YRh₂B₂C (I4/mmm, no. 139), geometry optimized at the r²SCAN level
functional: PBEsol + Boltzmann transport with a constant mean free path
remark: the same calculation in r2SCAN missed its lab check
ordinary weak-field Hall coefficient at 295 K (negative if electron-like) (field along a): 2.50 ×10⁻¹⁰ m³/C
ordinary weak-field Hall coefficient at 295 K (negative if electron-like) (field along c): 3.03 ×10⁻¹⁰ m³/C
ordinary weak-field Hall coefficient at 295 K (negative if electron-like) (averaged over directions): 2.68 ×10⁻¹⁰ m³/C

Heusler ScPd₂Sn
functional: PBEsol + Boltzmann transport with electron-phonon scattering
remark: the same calculation in r2SCAN missed its lab check on Hall coefficients for a constant mean free path
ordinary weak-field Hall coefficient at 295 K (negative if electron-like): 11.1 ×10⁻¹⁰ m³/C
phonon-limited Hall mobility at 295 K: 21 cm²/(V s)

Zr₅Pt₃ (P6₃/mcm, no. 193), geometry optimized at the r²SCAN level
functional: LAK + Boltzmann transport with a constant relaxation time
remark: the same calculation in r2SCAN missed its lab check on Hall coefficients for a constant mean free path; may not be converged; so anisotropic that a polycrystal's value can lie far from the mean
ordinary weak-field Hall coefficient at 295 K (negative if electron-like) (field along a): 0.830 ×10⁻¹⁰ m³/C
ordinary weak-field Hall coefficient at 295 K (negative if electron-like) (field along c): -1.53 ×10⁻¹⁰ m³/C
ordinary weak-field Hall coefficient at 295 K (negative if electron-like) (averaged over directions): 0.044 ×10⁻¹⁰ m³/C

LuPd₂Si₂ (I4/mmm, no. 139), geometry optimized at the r²SCAN level
functional: r2SCAN + Boltzmann transport with a constant mean free path
remark: this method missed its lab check; the bands' parts of the mean Hall coefficient nearly cancel, so unequal scattering could change even its sign
ordinary weak-field Hall coefficient at 295 K (negative if electron-like) (field along a): 1.42 ×10⁻¹⁰ m³/C
ordinary weak-field Hall coefficient at 295 K (negative if electron-like) (field along c): -1.04 ×10⁻¹⁰ m³/C
ordinary weak-field Hall coefficient at 295 K (negative if electron-like) (averaged over directions): 0.597 ×10⁻¹⁰ m³/C

molybdenum diphosphide (Cmc2₁, no. 36), crystal structure from r2SCAN, cell edges a, c, b in order of increasing length
functional: PBEsol + Boltzmann transport with a constant relaxation time
remark: the same calculation in r2SCAN missed its lab check on Hall coefficients for a constant mean free path; a component's sign depends on the scattering that is assumed; so anisotropic that a polycrystal's value can lie far from the mean
ordinary weak-field Hall coefficient at 295 K (negative if electron-like) (field along a): -27.1 ×10⁻¹⁰ m³/C
ordinary weak-field Hall coefficient at 295 K (negative if electron-like) (field along b): -6.07 ×10⁻¹⁰ m³/C
ordinary weak-field Hall coefficient at 295 K (negative if electron-like) (field along c): -26.0 ×10⁻¹⁰ m³/C
ordinary weak-field Hall coefficient at 295 K (negative if electron-like) (averaged over directions): -19.7 ×10⁻¹⁰ m³/C

SrIn (Fdd2), r2SCAN structure, axes c < a < b
functional: HSE06 + Boltzmann transport with a constant mean free path
remark: the same calculation in r2SCAN missed its lab check; its Fermi surface is small, so slight doping could change this greatly; so anisotropic that a polycrystal's value can lie far from the mean
ordinary weak-field Hall coefficient at 295 K (negative if electron-like) (field along a): -20.7 ×10⁻¹⁰ m³/C
ordinary weak-field Hall coefficient at 295 K (negative if electron-like) (field along b): 85.8 ×10⁻¹⁰ m³/C
ordinary weak-field Hall coefficient at 295 K (negative if electron-like) (field along c): -87.1 ×10⁻¹⁰ m³/C
ordinary weak-field Hall coefficient at 295 K (negative if electron-like) (averaged over directions): -7.33 ×10⁻¹⁰ m³/C

ZrNi₂Si₂ (I4/mmm, no. 139), geometry optimized at the r²SCAN level
functional: r2SCAN + Boltzmann transport with a constant mean free path
remark: this method missed its lab check
ordinary weak-field Hall coefficient at 295 K (negative if electron-like) (field along a): 0.996 ×10⁻¹⁰ m³/C
ordinary weak-field Hall coefficient at 295 K (negative if electron-like) (field along c): 0.179 ×10⁻¹⁰ m³/C
ordinary weak-field Hall coefficient at 295 K (negative if electron-like) (averaged over directions): 0.724 ×10⁻¹⁰ m³/C

LiSr₂Ge₃ (Fddd, no. 70), r2SCAN-relaxed structure, a < b < c
functional: LAK + Boltzmann transport with a constant mean free path
remark: the same calculation in r2SCAN missed its lab check; its Fermi surface is small, so slight doping could change this greatly; so anisotropic that a polycrystal's value can lie far from the mean
ordinary weak-field Hall coefficient at 295 K (negative if electron-like) (field along a): 125 ×10⁻¹⁰ m³/C
ordinary weak-field Hall coefficient at 295 K (negative if electron-like) (field along b): 69.8 ×10⁻¹⁰ m³/C
ordinary weak-field Hall coefficient at 295 K (negative if electron-like) (field along c): -139 ×10⁻¹⁰ m³/C
ordinary weak-field Hall coefficient at 295 K (negative if electron-like) (averaged over directions): 18.7 ×10⁻¹⁰ m³/C

Bi7Cu4S12 (C2/m), r2SCAN structure, axes b < c < a
functional: LAK + Boltzmann transport with a constant mean free path
remark: the same calculation in r2SCAN missed its lab check; a component's sign depends on the scattering that is assumed; so anisotropic that a polycrystal's value can lie far from the mean
ordinary weak-field Hall coefficient at 295 K (negative if electron-like) (averaged over directions): -113 ×10⁻¹⁰ m³/C

YPdTl (P6̄2m, no. 189), geometry optimized at the r²SCAN level
functional: PBEsol + Boltzmann transport with a constant mean free path
remark: the same calculation in r2SCAN missed its lab check; a component's sign depends on the scattering that is assumed; so anisotropic that a polycrystal's value can lie far from the mean
ordinary weak-field Hall coefficient at 295 K (negative if electron-like) (field along a): 0.743 ×10⁻¹⁰ m³/C
ordinary weak-field Hall coefficient at 295 K (negative if electron-like) (field along c): 2.78 ×10⁻¹⁰ m³/C
ordinary weak-field Hall coefficient at 295 K (negative if electron-like) (averaged over directions): 1.42 ×10⁻¹⁰ m³/C

HfOsSi (Ima2), r2SCAN structure, axes c < a < b
functional: r2SCAN+SOC + Boltzmann transport with a constant relaxation time
remark: the same calculation in r2SCAN missed its lab check on Hall coefficients for a constant mean free path; so anisotropic that a polycrystal's value can lie far from the mean
ordinary weak-field Hall coefficient at 295 K (negative if electron-like) (field along a): 5.33 ×10⁻¹⁰ m³/C
ordinary weak-field Hall coefficient at 295 K (negative if electron-like) (field along b): 3.56 ×10⁻¹⁰ m³/C
ordinary weak-field Hall coefficient at 295 K (negative if electron-like) (field along c): -5.60 ×10⁻¹⁰ m³/C
ordinary weak-field Hall coefficient at 295 K (negative if electron-like) (averaged over directions): 1.10 ×10⁻¹⁰ m³/C

CsCl-type HfRu, geometry optimized at the r²SCAN level
functional: r2SCAN+SOC + Boltzmann transport with a constant relaxation time
remark: the same calculation in r2SCAN missed its lab check on Hall coefficients for a constant mean free path
ordinary weak-field Hall coefficient at 295 K (negative if electron-like): 4.09 ×10⁻¹⁰ m³/C

FeSi-type ZrSb, geometry optimized at the r²SCAN level
functional: HSE06 + Boltzmann transport with a constant mean free path
remark: the same calculation in r2SCAN missed its lab check; the mean Hall coefficient's sign depends on the scattering that is assumed
ordinary weak-field Hall coefficient at 295 K (negative if electron-like): 1.12 ×10⁻¹⁰ m³/C

Y2Ni12As7 (P-6), r2SCAN structure
functional: r2SCAN+SOC + Boltzmann transport with a constant mean free path
remark: the same calculation in r2SCAN missed its lab check; so anisotropic that a polycrystal's value can lie far from the mean
ordinary weak-field Hall coefficient at 295 K (negative if electron-like) (field along a): 5.93 ×10⁻¹⁰ m³/C
ordinary weak-field Hall coefficient at 295 K (negative if electron-like) (field along c): 11.3 ×10⁻¹⁰ m³/C
ordinary weak-field Hall coefficient at 295 K (negative if electron-like) (averaged over directions): 7.72 ×10⁻¹⁰ m³/C

Au₃Cd (Pm3̄m, no. 221), geometry optimized at the r²SCAN level
functional: r2SCAN+SOC + Boltzmann transport with a constant mean free path
remark: the same calculation in r2SCAN missed its lab check
ordinary weak-field Hall coefficient at 295 K (negative if electron-like): -0.565 ×10⁻¹⁰ m³/C

Sc₄Rh₇Ge₆ (Im3̄m, no. 229), geometry optimized at the r²SCAN level
functional: r2SCAN + Boltzmann transport with a constant relaxation time
remark: this method missed its lab check on Hall coefficients for a constant mean free path
ordinary weak-field Hall coefficient at 295 K (negative if electron-like): 0.946 ×10⁻¹⁰ m³/C

Ir₃Ge₇ (Im3̄m, no. 229), geometry optimized at the r²SCAN level
functional: PBEsol + Boltzmann transport with a constant mean free path
remark: the same calculation in r2SCAN missed its lab check
ordinary weak-field Hall coefficient at 295 K (negative if electron-like): 64.7 ×10⁻¹⁰ m³/C

NbRh₃ (Pm3̄m, no. 221), geometry optimized at the r²SCAN level
functional: HSE06 + Boltzmann transport with a constant relaxation time
remark: the same calculation in r2SCAN missed its lab check on Hall coefficients for a constant mean free path
ordinary weak-field Hall coefficient at 295 K (negative if electron-like): 3.12 ×10⁻¹⁰ m³/C

La3Ta2N6 (I4/mmm), r2SCAN structure
functional: LAK + Boltzmann transport with a constant mean free path
remark: the same calculation in r2SCAN missed its lab check; so anisotropic that a polycrystal's value can lie far from the mean; numerically unsure, as it hardly conducts in one direction
ordinary weak-field Hall coefficient at 295 K (negative if electron-like) (field along a): -31.0 ×10⁻¹⁰ m³/C
ordinary weak-field Hall coefficient at 295 K (negative if electron-like) (field along c): -13.2 ×10⁻¹⁰ m³/C
ordinary weak-field Hall coefficient at 295 K (negative if electron-like) (averaged over directions): -25.1 ×10⁻¹⁰ m³/C

β-Sr₂GeN₂, r2SCAN-relaxed structure, a < b < c
functional: r2SCAN + Boltzmann transport with a constant mean free path
remark: this method missed its lab check; its Fermi surface is small, so slight doping could change this greatly; the mean Hall coefficient's sign depends on the scattering that is assumed; the bands' parts of the mean Hall coefficient nearly cancel, so unequal scattering could change even its sign; so anisotropic that a polycrystal's value can lie far from the mean
ordinary weak-field Hall coefficient at 295 K (negative if electron-like) (field along a): 223 ×10⁻¹⁰ m³/C
ordinary weak-field Hall coefficient at 295 K (negative if electron-like) (field along b): -23.1 ×10⁻¹⁰ m³/C
ordinary weak-field Hall coefficient at 295 K (negative if electron-like) (field along c): -282 ×10⁻¹⁰ m³/C
ordinary weak-field Hall coefficient at 295 K (negative if electron-like) (averaged over directions): -27.4 ×10⁻¹⁰ m³/C

BaNiSn₃ (I4mm, no. 107), geometry optimized at the r²SCAN level
functional: HSE06 + Boltzmann transport with a constant mean free path
remark: the same calculation in r2SCAN missed its lab check
ordinary weak-field Hall coefficient at 295 K (negative if electron-like) (field along a): 0.900 ×10⁻¹⁰ m³/C
ordinary weak-field Hall coefficient at 295 K (negative if electron-like) (field along c): 1.87 ×10⁻¹⁰ m³/C
ordinary weak-field Hall coefficient at 295 K (negative if electron-like) (averaged over directions): 1.22 ×10⁻¹⁰ m³/C

CaZnSn (P6₃/mmc, no. 194), geometry optimized at the r²SCAN level
functional: HSE06 + Boltzmann transport with a constant mean free path
remark: the same calculation in r2SCAN missed its lab check; its Fermi surface is small, so slight doping could change this greatly; the mean Hall coefficient's sign depends on the scattering that is assumed; so anisotropic that a polycrystal's value can lie far from the mean
ordinary weak-field Hall coefficient at 295 K (negative if electron-like) (field along a): -103 ×10⁻¹⁰ m³/C
ordinary weak-field Hall coefficient at 295 K (negative if electron-like) (field along c): -14.7 ×10⁻¹⁰ m³/C
ordinary weak-field Hall coefficient at 295 K (negative if electron-like) (averaged over directions): -73.7 ×10⁻¹⁰ m³/C

B2 IrAl (Pm-3m)
functional: RPBE + Boltzmann transport with electron-phonon scattering
remark: the same calculation in r2SCAN missed its lab check on Hall coefficients for a constant mean free path
ordinary weak-field Hall coefficient at 295 K (negative if electron-like): 2.25 ×10⁻¹⁰ m³/C
phonon-limited Hall mobility at 295 K: 62 cm²/(V s)

sodium (Im3̄m, no. 229), geometry optimized at the r²SCAN level
functional: r2SCAN + Boltzmann transport with a constant mean free path
remark: this method missed its lab check
ordinary weak-field Hall coefficient at 295 K (negative if electron-like): -2.35 ×10⁻¹⁰ m³/C